clean GaAs(001)-c(4×4)β, strained by −3.0% in its plane, neutral C atom on As's site, 1.20 nm² cell by r2SCAN+rVV10 -> mean bond distance from C in the top atomic layer to neighbouring host atoms 1.95 angstrom, mean length of the C atom's bonds to the host (in the second atomic layer (a fourfold site next to two anions)) 2.03 Å, mean length of the C atom's bonds to the host (in the second atomic layer (a threefold site next to one anion)) 1.95 Å, mean host–C bond length, layer 4 1.98 angstrom, d_avg of the C–host bonds with C in atomic layer 6 2.01 angstrom, mean length of the C atom's bonds to the host (in the eighth atomic layer) 2.01 Å
monoclinic zirconium(IV) oxide, pair made of a Sc dopant on a Zr site and an interstitial H atom, in its lowest form at each charge by DD-r2SCAN (remark: not checked against measurements) -> lowest eigenvalue of the elastic dipole tensor in charge state 0 (positive for lattice expansion) -3.3 eV, intermediate eigenvalue of the elastic dipole tensor in charge state 0 (positive for lattice expansion) -1.3 eV, largest eigenvalue of the defect force-dipole tensor at charge 0 (positive when the defect expands the lattice) 2.4 eV
aluminium nitride, pair made of a Zr dopant on an Al site and a Zr dopant on an Al site, charge -1, spin 1/2, about Cs symmetry, nucleus: Zr with 5 N at 2.10 to 2.79 Å, part of the defect, 2.79 Å from the atom with the most spin by PBEsol on HSE06 geometries (remark: hardly checked against measurements for such a metal; the orbital term is left out, and may be large; the isotropic part lacks core polarization) -> ⁹¹Zr anisotropic hyperfine coupling constant b (A∥ = a + 2b) -14.0 MHz
Ga vacancy near the interface of SiO2 on the polar faces of Al0.25Ga0.75N, 3.9 Å into the Al0.25Ga0.75N from interface 2, the N face, (000-1), of Al0.25Ga0.75N against SiO2, at a site bonded to 4 N by HSE06 (remark: one site in one model; the defect moves or rebonds away from this site; a broken-symmetry spin state; this method missed its lab check) -> effective correlation energy U (negative for negative-U behavior), charge state +1 -1.07 eV
zero-bias MIM junction of FE Hf0.5Zr0.5O2(001) (Pca2_1) with W(110) on both sides, 8 cation planes thick, ordered alloy, bcc W strained to fit the film, abrupt single-domain model, polarization counted from cubic fluorite, with Mo in place of all the outermost cations and 1 O added for each outermost cation at its top interface, polarized away from the top interface by spin-polarized r2SCAN+rVV10 on geometries relaxed without spin (remark: the same calculation in HSE06 missed its lab check; sensitive to spin) -> electron injection barrier at the electrode from which the polarization points away 2.51 eV, conduction-band offset from the electrode Fermi level (P toward the interface) 2.03 eV, hole SBH at the interface on the tail side of the polarization vector 2.13 eV, hole Schottky barrier height with polarization pointing toward the interface 2.60 eV
wet-etch step in which HCl in water breaks the Ge-O bond of Ge(OH)F2-OSiH3 (cluster model of the oxide formed on SiGe), 3 further explicit waters, etchant at 1 mol/L, its parts already together, an alternative to the lowest path found, associative path by ωB97M-V/C-PCM//B3LYP-D4 (remark: this method missed its lab check) -> largest free energy barrier at 25 °C measured from the reactants or any preceding minimum 48.8 kJ/mol
clean Si0.5Ge0.5(001)-(2×1) strained to Si (−2.0%), reaction N (adatom) + Si (top layer) → N (top layer) + Si (adatom) (an adatom's exchange into the top layer), 2.36 nm² cell by RPBE//r2SCAN+rVV10 (remark: not checked against measurements; a bare dimer is flat rather than buckled in some state; one random arrangement of the alloy) -> energy of reaction 0.33 eV
amorphous multicomponent oxide with In, Ga and Zn cations in a mole ratio of 2:1:3, O atom (bonded to 1 In and 3 Zn; 3.05 Å from the defect) at an O vacancy (charge 0; the missing O was bonded to 3 In and 1 Zn; nearest metals In at 2.2 Å, In at 2.3 Å, Zn at 2.4 Å, Zn at 3.2 Å and Zn at 3.2 Å) by LAK on r2SCAN geometries (remark: such values missed their lab check; a learned potential made the glass; it may ionize in a larger cell; includes a lasting rearrangement of the glass; the sign means little, as η is near 1) -> ¹⁷O C_Q -1.24 MHz